{"formula": "scandium molybdenum gallium carbide Sc₄Mo₂Ga₃C₃", "sg": "C2/c", "xc": "r2SCAN", "avg. Bader charge (Sc) [e]": 1.61, "avg. Bader charge (Mo) [e]": 0.86, "avg. Bader charge (Ga) [e]": -0.88, "avg. Bader charge (C) [e]": -1.84}